## Sr2MgCdSn4O12 in R3
hybrid DFT (HSE06) results
V/N: 13.3 Å³/atom

## La3AlO5 in P4/mmm
DFT (r2SCAN) results
V/N: 13.8 Å³/atom